* Mg5NbRh6 (P-3m1), (10-13) surface: r2SCAN surface energy 2.05 J/m²